Calculated properties

Within HSE03+SOC, monoclinic Br2CsFSn (space group P21/m) (at 3 GPa) is found to have a frequency of the lowest Γ-point optical mode (negative values denote imaginary frequencies) of 38.00 cm⁻¹.
monoclinic ordered MgTe0.25S0.75 (space group Cm) was studied in r2SCAN (remark: doubtful), where its directionally averaged hole effective mass (harmonic mean) equals 0.636 m_0.
Within MACE-MPA-0 (machine-learned potential), tetragonal tantalum monoarsenide (space group I41md) (+3% shear strain between [001] and [110]) is found to have a strain energy E_s of 6.714 meV atom⁻¹ and a shear stress of 4.088 GPa.
Within PBEsol, K3NbO4 (space group Imm2) is found to have a frequency of the lowest Γ-point optical mode (negative values denote imaginary frequencies) of -94.05 cm⁻¹, a mean electronic dielectric constant ε_∞ of 2.530 and a zero-frequency electronic refractive index (directional average) of 1.591.
Within r²SCAN+rVV10, rhombohedral MoS8Te3 (space group R-3m) is found to have a D(E) averaged from about 0.4 eV below to about 0.4 eV above E_F of 0.200 states/eV per atom, a degree of spin polarisation around E_F of 86.12 %, a maximum zone-centre phonon frequency ω_max of the modelled cell of 306.8 cm⁻¹ and a largest local magnetic moment (spin contribution) of 1.592 μ_B.
Within r²SCAN+D3(BJ), monoclinic ordered CaGa1.5Al0.5 (space group Cm) is found to have a D(E) averaged from about 0.2 eV below to about 0.2 eV above E_F of 0.289 states/eV per atom.
hexagonal AsNa3Sb2Sr3 (space group P-62m) (at 1.5 GPa) was studied in vdW-DF2, where its average volume per atom equals 30.7 Å³ per atom.
rhombohedral Pb3S8Sn (space group R-3) was studied in HSE06 (remark: doubtful: the cell and its end members may not have kept one structure), where its mixing energy relative to PbS2 and SnS2 in the Pa-3 structure equals -0.012 meV atom⁻¹.
Within PBEsol, trigonal ordered Mg0.5Zn0.5S0.25Se0.75 (space group P3m1) (-1% uniaxial strain along [11-20]) (remark: without LO-TO splitting) is found to have an ω_max(Γ) of 368 cm⁻¹.
orthorhombic B4YZr (space group Immm) was studied in PBEsol, where its frequency of the lowest Γ-point optical mode (negative values denote imaginary frequencies) equals 204.1 cm⁻¹, its electron-phonon coupling constant λ equals 0.246 and its electron mean free path λ (300 K) equals 16.65 nm.
Within PET-MAD-S 1.6 (machine-learned potential), NbMoRhAl (space group P4mm) is found to have an average volume per atom of 15.5 Å³ per atom.
Within PBEsol, KAuH3 (space group I4/mmm) (remark: doubtful) is found to have a mean electronic dielectric constant ε_∞ of 9.387 and a zero-frequency electronic refractive index (directional average) of 3.064.